Calculated properties

Ru3Rh [Pmmn] was studied in r²SCAN, where its product of resistivity and electron mean free path along the least favourable axis equals 6.47 ×10⁻¹⁶ Ω m².

Within r²SCAN, tetragonal Sr$_2$Ir$_3$PtSb$_4$ [No. 115] is found to have a product of resistivity and electron mean free path along the least favourable axis of 62.6 ×10⁻¹⁶ Ω m².

orthorhombic Au$_2$PdAl [No. 63] was studied in r²SCAN, where its product of resistivity and electron mean free path along the least favourable axis equals 14.7 ×10⁻¹⁶ Ω m².

tetragonal NbPd$_9$Sn$_2$ [No. 123] was studied in r²SCAN, where its product of resistivity and electron mean free path along the least favourable axis equals 48.4 ×10⁻¹⁶ Ω m².

Within r²SCAN, orthorhombic TiPd$_2$Cu [No. 59] is found to have a product of resistivity and electron mean free path along the least favourable axis of 20.6 ×10⁻¹⁶ Ω m².

Within r²SCAN, orthorhombic MnFeP [No. 62] is found to have a product of resistivity and electron mean free path along the least favourable axis of 71.6 ×10⁻¹⁶ Ω m² and a charge-current spin polarization P$_j$ of 55 %.

Within r²SCAN, orthorhombic Fe$_3$Ir [No. 71] is found to have a product of resistivity and electron mean free path along the least favourable axis of 12.3 ×10⁻¹⁶ Ω m² and a charge-current spin polarization P$_j$ of 47 %.

Within r²SCAN, tetragonal Pd$_7$ZnP$_2$Te$_2$ [No. 139] is found to have a product of resistivity and electron mean free path along the least favourable axis of 30.2 ×10⁻¹⁶ Ω m².